Q: What does DFT-r2SCAN give for the Lu–Cu complex (Lu_{Hf}–Cu_{i}) in monoclinic HfO2 (#14) (charge state -2)?
A: The mean Bader charge per atom for 2 O atoms lying 3.2 Å from the defect center is -1.33 e, the Bader charge of one Hf atom 3.3 Å from the defect center is 2.61 e, the Bader charge of one O atom 3.3 Å from the defect center is -1.37 e, the Bader charge of one Hf atom 3.5 Å from the defect center is 2.46 e, the Bader charge of one O atom 3.5 Å from the defect center is -1.35 e and the Bader charge of one Hf atom 4.0 Å from the defect center is 2.56 e.